Computed values

Task: estimate the r²SCAN result for cubic zinc-blende Al0.83Sc0.17N with 2.08% of the cations substituted by Gd (0 GPa, Al39Sc8GdN48 quasirandom supercell, single configuration) (remark: not checked against measurements).
Answer: lattice constant a 4.474 Å

Q: What does r²SCAN give for calcium and titanium co-doped AlN, rocksalt phase, at 16.7% and 16.7% of the cation sites, respectively (0 GPa, Al32Ca8Ti8N48 quasirandom supercell, single configuration) (remark: not checked against measurements)?
A: The lattice constant a is 4.242 Å.

Q: What does r2SCAN+rVV10 give for polar orthorhombic (Pca2_1) HfO2, Mo on 6.25% of cation sites, compensating cation vacancies on 3.12% of cation sites (0 GPa, Hf29Mo2O64 quasirandom supercell, single configuration) (remark: not checked against measurements)?
A: The lattice constant a is 5.237 Å, the lattice constant b is 4.997 Å and the lattice constant c is 5.033 Å.

Q: What does r²SCAN give for ZrO2 (Pca2₁) ((101) epitaxial film, in-plane biaxial strain -3%) (remark: not checked against measurements)?
A: The lattice constant a is 5.286 Å, the lattice constant b is 4.920 Å and the lattice constant c is 5.093 Å.

Task: estimate the r²SCAN result for wurtzite Al0.67Sc0.33N containing 8.33 at.% boron relative to total cations ((0001) thin film under -1% biaxial strain, one quasirandom Al28Sc16B4N48 supercell) (remark: not checked against measurements).
Answer: lattice constant a 3.215 Å and lattice constant c 5.000 Å

Q: What does r2SCAN+rVV10 give for Al0.75Sc0.25N (wurtzite), Si content 6.25% of cation sites, compensating cation vacancies 2.08% of cation sites ((0001) thin film under +1% biaxial strain, one quasirandom Al32Sc12Si3N48 supercell) (remark: not checked against measurements)?
A: The lattice constant a is 3.244 Å and the lattice constant c is 4.942 Å.

Task: estimate the PBEsol result for Mg/Ti co-doped zinc-blende GaN (25% Mg and 25% Ti, as fractions of cation sites) (0 GPa, Ga24Mg12Ti12N48 quasirandom supercell, single configuration) (remark: not checked against measurements).
Answer: lattice constant a 4.568 Å

Q: What does r2SCAN+rVV10 give for a (110) superlattice of rutile TiO2 and GeO2 (3 and 1 cation planes in turn, stress-free, space group Pmmm, the ideal rutile cell's axes a ≤ b) (remark: not checked against measurements)?
A: The lattice constant a is 4.547 Å, the lattice constant b is 4.547 Å, the lattice constant c is 2.928 Å and the volume per formula unit is 30.27 Å³.

Task: estimate the r²SCAN result for w-BeO (variable-cell relaxation to zero stress).
Answer: lattice constant a 2.691 Å and lattice constant c 4.371 Å

Q: What does PBEsol give for perovskite BaZrO3 ((110) film at -2% biaxial strain, space group Imma, pseudocubic axes a ≤ b) (remark: not checked against measurements)?
A: The lattice constant a is 4.169 Å, the lattice constant b is 4.169 Å, the lattice constant c is 4.094 Å, the volume per formula unit is 71.12 Å³, the mean bond angle at the anions that join octahedra is 168.4 degrees and the largest deviation of a cell angle from 90° is 2.0 degrees.

Q: What does LDA give for GaN with dual cation substitution by Mg (16.7%) and Si (16.7%) in the layered-hexagonal (h-BN-type) phase, layers held planar (0 GPa, Ga32Mg8Si8N48 quasirandom supercell, single configuration) (remark: not checked against measurements)?
A: The lattice constant a is 3.293 Å and the lattice constant c is 4.470 Å.

Task: estimate the r2SCAN+rVV10 result for Sc-doped AlN in the planar-constrained layered hexagonal phase (33.3% overall cation substitution, dopants only in every other (0001) plane) (supercell of Al32Sc16N48, σ_ij = 0 for all components).
Answer: lattice constant a 3.438 Å and lattice constant c 4.281 Å